Calculated properties

harmonic transition-state theory on RPBE//rev-vdW-DF2 predicts that the reaction CH3OH* → CH3O* + H* on Ir(100) has a log₁₀ of the forward rate constant k_f (s⁻¹) at 200 °C of 7.1, a log₁₀ of the forward rate constant k_f (s⁻¹) at 300 °C of 8.1, a log₁₀ of the forward rate constant k_f (s⁻¹) at 400 °C of 8.7, a log10 of the reverse rate constant in s⁻¹ at 300 °C, per site at unit coverages of 5.5 and a log10 of the probability of reaction per surface impingement from the gas at 300 °C of -7.5. harmonic transition-state theory on rev-vdW-DF2 predicts that cleavage of one Al–N(CH3)2 bond in adsorbed Al(N(CH3)2)3 to give Al(N(CH3)2)2* + N(CH3)2* on the mixed-terminated (Al/Ni) NiAl(110) slab precovered by 6.1 Cl atoms per nm² (A = 1.64 nm²) (remark: this method missed its lab check on clean surfaces' barriers; the layer rearranges into a higher form than its reference, and a lower one may exist; the search may have missed a lower arrangement of the layer; may be too fast, as any rise to the separated fragments isn't counted) has a log₁₀ of the forward rate constant k_f (s⁻¹) at 200 °C of 4.8, a log₁₀ of the forward rate constant k_f (s⁻¹) at 300 °C of 6.4, a log₁₀ of the forward rate constant k_f (s⁻¹) at 400 °C of 7.6 and a log10 γ (reaction probability per gas-phase collision with the surface, no blocking by the layer, 300 °C) of 0.0. harmonic transition-state theory on RPBE//rev-vdW-DF2 gives the reaction Al(C2H5)(Cp)* → Al(Cp)* + C2H5* on Al/Ru-terminated RuAl(110) (remark: an adsorbate's ring lies on the surface, and has nearly left its metal) a log₁₀ of the forward rate constant k_f (s⁻¹) at 200 °C of 4.1, a log₁₀ of the forward rate constant k_f (s⁻¹) at 300 °C of 5.4, a log₁₀ of the forward rate constant k_f (s⁻¹) at 400 °C of 6.4 and a log10 of the reverse rate constant in s⁻¹ at 300 °C, per site at unit coverages of 10.9. harmonic transition-state theory on RPBE//rev-vdW-DF2 predicts that the elementary step MoO2Br2* → MoO2Br* + Br* on CH3-covered Mo(321) with 7.2 preadsorbed CH3 per nm² (A = 1.11 nm²) (remark: the layer rearranges into a higher form than its reference, and a lower one may exist; the search may have missed a lower arrangement of the layer; may be too fast, as any rise to the separated fragments isn't counted; further bonds break past the saddle) has a log₁₀ of the forward rate constant k_f (s⁻¹) at 200 °C of 5.9, a log₁₀ of the forward rate constant k_f (s⁻¹) at 300 °C of 7.1, a log₁₀ of the forward rate constant k_f (s⁻¹) at 400 °C of 8.0 and a log10 γ (reaction probability per gas-phase collision with the surface, no blocking by the layer, 300 °C) of -5.6. harmonic transition-state theory on optB88-vdW//rev-vdW-DF2 predicts that the reaction Al(CH3CH(CH2)CH3)(acac)* → Al(acac)* + CH3CH(CH2)CH3* on Al-terminated Ni2Al3(10-11) (acac: acetylacetonate) (remark: the same calculation in rev-vdW-DF2 missed its lab check on barriers) has a log₁₀ of the forward rate constant k_f (s⁻¹) at 200 °C of -0.9, a log₁₀ of the forward rate constant k_f (s⁻¹) at 300 °C of 1.6, a log₁₀ of the forward rate constant k_f (s⁻¹) at 400 °C of 3.3 and a log10 of the reverse rate constant in s⁻¹ at 300 °C, per site at unit coverages of 3.8. harmonic transition-state theory on rev-vdW-DF2 predicts that the reaction RuCp2* → Ru(cyclo[CCHCHCHCH])(Cp)* + H* on Ru(10-15) precovered with 11.8 H per nm² (A = 1.69 nm²) (remark: this method missed its lab check on clean surfaces' barriers; an adsorbate's ring lies on the surface, and has nearly left its metal; may be too fast, as any rise to the separated fragments isn't counted) has a log₁₀ of the forward rate constant k_f (s⁻¹) at 200 °C of 9.0, a log₁₀ of the forward rate constant k_f (s⁻¹) at 300 °C of 9.8 and a log₁₀ of the forward rate constant k_f (s⁻¹) at 400 °C of 10.3. harmonic transition-state theory on RPBE//rev-vdW-DF2 gives the reaction Ni(cyclo[CCHCHCHCH])(CH2CHCH2)* → Ni(CH2CHCH2)* + cyclo[CCHCHCHCH]* on Ni/Si-terminated NiSi(010) (axes b < a < c) (remark: an adsorbate's ring lies on the surface, and has nearly left its metal) a log₁₀ of the forward rate constant k_f (s⁻¹) at 200 °C of 8.9, a log₁₀ of the forward rate constant k_f (s⁻¹) at 300 °C of 9.6 and a log₁₀ of the forward rate constant k_f (s⁻¹) at 400 °C of 10.1. harmonic transition-state theory on rev-vdW-DF2 gives the conversion of adsorbed CH3CH2I to adsorbed C2H5 plus adsorbed iodine on Rh(111) covered beforehand by 1.3 hfac per nm² (1.57 nm² cell, hfac: hexafluoroacetylacetonate) (remark: this method missed its lab check on clean surfaces' barriers; further bonds break past the saddle) a log₁₀ of the forward rate constant k_f (s⁻¹) at 200 °C of 10.7, a log₁₀ of the forward rate constant k_f (s⁻¹) at 300 °C of 11.1, a log₁₀ of the forward rate constant k_f (s⁻¹) at 400 °C of 11.4 and a log10 of the reverse rate constant in s⁻¹ at 300 °C, per site at unit coverages of 0.4. harmonic transition-state theory on RPBE//rev-vdW-DF2 predicts that the reaction TiCpCl3* → TiCl3* + (Cp)* on Al-terminated Al3Ti(110) precovered with 5.0 C2H5 per nm² (A = 1.4 nm²) (remark: the program warned about an electronic state; the layer rearranges into a higher form than its reference, and a lower one may exist; a lower path, on which other bonds change too, may exist; may be too fast, as any rise to the separated fragments isn't counted; the reactant is unbound in this method, so this means little) has a log₁₀ of the forward rate constant k_f (s⁻¹) at 200 °C of -37.5, a log₁₀ of the forward rate constant k_f (s⁻¹) at 300 °C of -28.6 and a log₁₀ of the forward rate constant k_f (s⁻¹) at 400 °C of -22.3. harmonic transition-state theory on RPBE//rev-vdW-DF2 gives the reaction Al(CH3CH(CH2)CH3)3I* → Al(CH3CH(CH2)CH3)2I* + CH3CH(CH2)CH3* on Al/Cu-terminated θ-CuAl2(101) (remark: an earlier saddle may be higher; only an estimate, as no saddle converged) a log₁₀ of the forward rate constant k_f (s⁻¹) at 200 °C of 7.4, a log₁₀ of the forward rate constant k_f (s⁻¹) at 300 °C of 8.3, a log₁₀ of the forward rate constant k_f (s⁻¹) at 400 °C of 8.9 and a log10 of the reverse rate constant in s⁻¹ at 300 °C, per site at unit coverages of 2.1. harmonic transition-state theory on RPBE//rev-vdW-DF2 gives the reaction Ti(CH3CH(CH3)O)3(CH3C(CH3)O)* → Ti(CH3CH(CH3)O)3* + CH3C(CH3)O* on Si/Ti-terminated Ti5Si3(0001) (remark: the program warned about an electronic state) a log₁₀ of the forward rate constant k_f (s⁻¹) at 200 °C of 13.0, a log₁₀ of the forward rate constant k_f (s⁻¹) at 300 °C of 13.1, a log₁₀ of the forward rate constant k_f (s⁻¹) at 400 °C of 13.1 and a log10 of the reverse rate constant in s⁻¹ at 300 °C, per site at unit coverages of -4.1.